First-principles data

compound; symmetry; system; method; result
orthorhombic Ru₂TaVO₈; Imm2, no. 44; -; r2SCAN meta-GGA; density of electronic states g(E) within roughly 0.4 eV on either side of the Fermi level 0.426 states/eV per atom
ZnInPTe; R3m; on the lattice of ZnInPSe; N12; "isotropic shear modulus μ (Hill approximation) 28.11 GPa; E_Hill 76.49 GPa; elastic stiffness constant C11 139.6 GPa; elastic stiffness constant C12 73.68 GPa; elastic stiffness constant C13 64.14 GPa"
orthorhombic FeNi₂B; Pnma, no. 62; -; DFT (PBEsol); "calculated density 8.228 g/cm³; avg. NN distance rNN 2.022 angstrom; unit-cell edge length a 5.229 angstrom; b lattice parameter 6.572 angstrom; unit cell dimension c 4.323 angstrom; ⟨d⟩ from the Ni site to its 2 NNs 2.012 angstrom"
rhombohedral ordered In₀.₅Al₀.₅P₀.₇₅Sb₀.₂₅; R3m, no. 160; -; PET-OMat-S (machine-learned potential); V/N 25.5 Å³ per atom